Computed values

- ScN (space group No. 166), oxygen-for-nitrogen substitution, under +2% of biaxial strain in the (111) plane, 6.25% O: PBE lattice constant a 3.259 Å, lattice constant c 7.730 Å, mean distance from the doped site to its 6 nearest neighbours 2.322 Å, change in volume per atom -0.141 %
- GaTe (space group No. 160): HSE06@PBE (remark: doubtful: the step to a band edge, which was taken from another method's bands, may not hold here) calculated band gap 0.6 eV [lab value: GaTe (monoclinic, C2/m): band gap 1.8 eV (direct)]